First-principles data

When BaMg$_{15}$Se$_{16}$ (I$\bar{4}$3m) is calculated with r2SCAN meta-GGA, the volume is 27.3 Å³ per atom.
We ran r2SCAN meta-GGA on CoPdAs (P$\bar{6}$2m) and found that its volume is 13.4 Å³ per atom.
When Hg2Pd2Se3S (P1) is calculated with optB86b-vdW, the density is 8.03 g/cm³ and the energy above competing phases is 46 meV/atom.
We ran r2SCAN meta-GGA on In$_4$PbBi$_5$ (P3m1) and found that its density is 7.28 g/cm³, its energy above competing phases is 32 meV/atom, its cohesive energy is 2.42 eV/atom and its states at Fermi level is 0.18 per eV per atom.
We ran r2SCAN, harmonic on SrSb (P$\bar{6}$m2) and found that its lowest optical phonon at Γ (negative if imaginary) by r2SCAN is 81 cm⁻¹, its highest phonon at Γ without the LO shift by r2SCAN is 140 cm⁻¹, its lowest phonon among the waves that double the cell (negative if imaginary) by r2SCAN is 44 cm⁻¹, its most imaginary phonon (negative, or 0 if there is none) by r2SCAN is 0 cm⁻¹, its top of the phonon spectrum by r2SCAN is 148 cm⁻¹ and its mean phonon frequency by r2SCAN is 97 cm⁻¹.
We ran r2SCAN fit to orders, Monte Carlo on Mn$_3$SeS$_2$ (Cmcm) (transition: Néel) and found that its Néel temperature by the fit to orders is 545 K.
We ran r2SCAN meta-GGA on RbFe$_3$Ni$_2$As$_2$ (R$\bar{3}$m) and found that its net moment is 1.18 μB per atom.
When Rb2UO4 (I4/mmm) is calculated with r2SCAN meta-GGA, the volume is 18.9 Å³ per atom.
We ran r2SCAN+U+rVV10 on Rb2CuMnCl6 (C2) and found that its volume is 24.8 Å³ per atom.
When MnGeO$_4$ (Cmmm) is calculated with r2SCAN+U, the net moment is 0.00 μB per atom.
We ran HSE06 hybrid DFT on RbPdF$_3$ (R$\bar{3}$m) and found that its computed least direct gap is 3.90 eV, its density is 4.77 g/cm³ and its energy above competing phases is 47 meV/atom. As measured, RbPdF3 (cubic perovskite, Pm-3m) has a density of 5.16 g/cm³ (single crystal, pycnometry).
When Ti$_2$NiRuSb$_2$ (I$\bar{4}$2d) is calculated with DFT (PBE), the energy of formation is -0.60 eV per atom.
We ran DFT (PBE) on Co$_3$RhN (Pm$\bar{3}$m) and found that its net moment is 1.20 μB per atom.
When Y$_2$Th$_6$C (I4/mmm) is calculated with r2SCAN+rVV10, the density is 9.87 g/cm³, the energy above competing phases is 127 meV/atom, the cohesive energy is 6.07 eV/atom and the states at Fermi level is 1.41 per eV per atom.
When Sr2TeS (R-3m) is calculated with r2SCAN meta-GGA, the volume is 32.3 Å³ per atom.
When ZnMnF$_4$ (Pnc2) is calculated with r2SCAN+U, the net moment is 0.00 μB per atom.
We ran r2SCAN+rVV10 on CsHPO3 (P-1) and found that its volume is 18.0 Å³ per atom.
When C15 GdAl$_2$ is calculated with r2SCAN meta-GGA, the density is 5.72 g/cm³, the energy above competing phases is -102 meV/atom, the cohesive energy is 4.30 eV/atom and the states at Fermi level is 0.34 per eV per atom. In the lab, it shows a density of 5.689 g/cm³ (X-ray density).
When cesium hexachlorotantalate (C2/c) is calculated with G0W0 with the Bethe-Salpeter equation (from r2SCAN), the computed optical gap by G0W0 and the Bethe-Salpeter equation is 3.46 eV, the energy of the lowest direct exciton by G0W0 and the Bethe-Salpeter equation is 3.47 eV and the computed binding energy of the exciton that the optical gap counts is 1.79 eV.
When LuAg$_2$In (Fm$\bar{3}$m) is calculated with r2SCAN meta-GGA, the net moment is 0.00 μB per atom.
When La$_2$Ni$_3$As$_4$ (C222) is calculated with r2SCAN meta-GGA, the net moment is 0.00 μB per atom.
We ran DFT (PBE) on U$_2$ReH$_6$ (Fm$\bar{3}$m) (spin-paired calculation) and found that its energy of formation is 0.01 eV per atom.
When orthorhombic potassium dihydrogen arsenate is calculated with r2SCAN+rVV10, the density is 2.95 g/cm³, the energy above competing phases is -27 meV/atom and the cohesive energy is 4.01 eV/atom. When KH2AsO4 (I-42d) is measured, the density is 2.867 g/cm³ (specific gravity).
When Y$_2$Os$_3$Al (R$\bar{3}$m) is calculated with r2SCAN meta-GGA, the density is 11.88 g/cm³, the cohesive energy is 6.44 eV/atom and the states at Fermi level is 0.81 per eV per atom.
When Li2ZnGeS4 (Pc) is calculated with r2SCAN+rVV10, the net moment is 0.00 μB per atom.
When CsTlO$_2$ (R$\bar{3}$m) is calculated with an optimally tuned hybrid (PBE-based, with a spin-orbit correction), the computed excess of the least direct gap over the band gap, by the optimally tuned hybrid is 0.13 eV.
When Ti2TcGa (P4/mmm) is calculated with r2SCAN meta-GGA, the energy of formation is -0.58 eV per atom.
We ran DFT (PBE) on ThMnSi$_3$ (I4mm) and found that its energy of formation is -0.54 eV per atom.
We ran r2SCAN meta-GGA on NiV$_2$N$_2$ (I4/mmm) (spin-paired calculation) and found that its volume is 9.4 Å³ per atom.
We ran r2SCAN meta-GGA on Zn$_2$Mn$_3$OsO$_8$ (R$\bar{3}$m) and found that its energy of formation is -1.68 eV per atom.
We ran PBE0 on Li2SiO3 (Cmc21) and found that its computed least direct gap is 8.24 eV, its density is 2.54 g/cm³ and its energy above competing phases is -38 meV/atom. Experimentally, Li2SiO3 (Cmc21) has a density of 2.52 g/cm³.
We ran r2SCAN meta-GGA on CsInSn$_2$S$_6$ (P$\bar{3}$1m) and found that its density is 3.63 g/cm³, its energy above competing phases is -21 meV/atom and its cohesive energy is 3.52 eV/atom. Measurements on CsInSn2S6 (trigonal) find a density of 3.681 g/cm³ (calculated from X-ray cell).